First-principles data

Crystal & Space group & Functional & Remark & net spin moment [μB per atom] \\
\hline
Pd$_3$Li$_2$B & P4$_1$32 & r²SCAN & - & 0.00 \\
BaGe & Cmcm & r²SCAN & - & 0.00 \\
In$_{14}$O$_{15}$ & Cm & r²SCAN & - & 0.00 \\
Hf$_6$O & P-31c & r²SCAN & - & 0.00 \\
TiPt$_2$O$_6$ & P4$_2$/mnm & HSE06 & - & 0.00 \\
ThBi$_2$O$_4$F$_2$ & C2/c & r²SCAN & - & 0.00 \\
Ti2Ni-type NiHf$_2$ & - & r²SCAN & - & 0.00 \\
Zr$_2$CaSrO$_6$ & Pmc2$_1$ & r²SCAN & - & 0.00 \\
LiO$_2$ (lithium superoxide) & Cccm & r²SCAN & - & 0.00 \\
Hg$_5$Ag$_2$GeS$_8$ & Cm & r2SCAN+rVV10 & - & 0.00 \\
CaB$_2$C$_{16}$ & Cmmm & r²SCAN & - & 0.00 \\
LiTi4C3ON & R3m & r²SCAN & - & 0.00 \\
InAuO$_2$ & R-3m & r2SCAN+rVV10 & - & 0.00 \\
delafossite CuTaN2 & R-3m & r2SCANh & - & 0.00 \\
ordered W$_{0.875}$Mo$_{0.125}$Te$_2$ & Pm & HSE06 & - & 0.00 \\
MgZnO2 & P3m1 & HSE06 & - & 0.00 \\
Zr2Nb4In & I4/mmm & r2SCAN+rVV10 & - & 0.00 \\
AuCuDy$_2$Sr$_2$Te$_3$Se$_3$ & P2$_1$/m & r2SCAN+rVV10 & 4f moments left out & 0.00 \\
SnSr$_3$Se$_2$S$_2$ & Cm & r2SCAN+rVV10 & - & 0.00 \\
RbTaS₂ & P6₃/mmc, #194 & r2SCAN+rVV10 & - & 0.00 \\
Li2Si(CN2)3 & R-3c & r2SCANh & - & 0.00 \\
SnSc$_4$Sb$_3$ & Pm-3m & r2SCAN+rVV10 & - & 0.00 \\
AlZnCs$_2$As$_2$I & I-4m2 & r²SCAN & - & 0.00 \\
AuPo2Te3 & Cmcm & LDA & - & 0.00 \\